Calculated properties

Formula; Space group; Case; Method; Remark; ⁷⁵As nuclear quadrupole coupling constant [MHz]; Site spin magnetisation (Voronoi-cell integration) [electrons]
zinc-blende GaAs; F-43m; Ga on As's site, charge +1, spin 3/2, about Td symmetry, nucleus: As with 4 Ga at 2.45 to 2.46 Å, 6.94 Å from the atom with the most spin, mean of 12 alike; PBEsol on HSE06 geometries; the ground state is unsure; -1.53; 0.005